Simulation summary

| Crystal | Symmetry | System | Method | Unpaired electron count excluding 4f shells at charge +2 | Unpaired electron count excluding 4f shells at charge +1 | Unpaired electron count excluding 4f shells at charge 0 |
|---|---|---|---|---|---|---|
| silver gold chloride (AgAuCl4) | C2/c | Pr-on-Ag substitution | r²SCAN+rVV10 with HSE06 band edges | 0.00 | 1 | 2 |